Calculated properties

formula & symmetry & theory & result \\
\hline
LaMnGa$_2$Al & #119 & r2SCAN & energy above the convex hull of competing phases 39 meV per atom; D(E$_F$) 0.39 per eV per atom \\
In$_2$TiBr$_6$ & #225 & r2SCAN+rVV10 & volume 29.5 Å3/atom \\
sodium monosulfide & #25 & HSE06 & calculated E$_{gap}$ 2.13 eV \\
KBaNbO$_4$ & #12 & r2SCAN & optical dielectric constant 3.07; frequency of the softest optical mode at the Brillouin-zone center 26 1/cm; highest Γ-point phonon frequency including LO–TO splitting 838 1/cm \\
NaBaP & #189 & evGW0 & calculated E$_{gap}$ 1.91 eV \\
protactinium(V) oxybromide & #12 & DD-r2SCANH with spin-orbit coupling & DD-r²SCANH direct–fundamental gap difference E$_g$,dir − E$_g$ 0.01 eV \\
Rh3CuGa2 & P-3m1 & PBE & volume 13.6 Å3/atom \\
AcAl$_2$Ge$_2$ & #139 & r2SCAN & ρ 6.42 g/cm^3; energy above the convex hull of competing phases 69 meV per atom; cohesive energy 4.13 eV atom⁻¹; D(E$_F$) 0.34 per eV per atom \\
sodium cobalt oxide & #122 & r2SCAN+U & calculated E$_{gap}$ 1.53 eV \\
CsRbO & #216 & AFQMC on cohesion (with the RPA's size correction) & cohesive energy from auxiliary-field quantum Monte Carlo 2.51 eV atom⁻¹; ratio of the correlation contribution to the total cohesive energy 68 % \\
CsK2Ag3Sb2 & R-3m & HSE06 & net magnetic moment μ 0.00 μB per atom \\
Cs$_2$SiSe$_3$ & #12 & HSE06 & calculated E$_{gap}$ 3.15 eV \\